Calculations on the reaction C6H4N3* + H2 → benzotriazole + H* at a full inhibitor layer of benzotriazole (bound by benzotriazole + OH* → C6H4N3* + H2O; 2.1 per nm²) on a-SiO2 slab with 4.1 surface OH per nm² (1.45 nm² of surface per supercell) with r²SCAN+rVV10 (remark: this method missed its lab check on layers' densities and losses; one patch of a glass that a learned potential made; the slab has a lower form) yield a ΔE‡ (from the adsorbed state) of 1.54 eV, a transition-state energy relative to the separated reactants of 1.48 eV, a ΔE_r for forming the adsorbed products from the non-interacting reactants of 0.12 eV, a ΔE_r for non-interacting reactants going to non-interacting products of 1.02 eV and an E_des of the gaseous product of 0.90 eV.

With r²SCAN+rVV10, we obtain for the etch step (*Si)SiH3 → *SiH + SiH2(g) (SiH2 leaving; once the site has reacted with 2 H2) on hydrogen-passivated Si(100)-2×1 surface with one hydrogen atom on each dimer atom (simulation box with 1.18 nm² in-plane area) (remark: this method missed its lab check on barriers; a lower path may exist; the products lie above the transition state; the saddle covers only part of the step) a reaction barrier of 1.66 eV and a ΔE_overall (maximum of later-state minus earlier-state energy, incl. desorption) of 2.81 eV.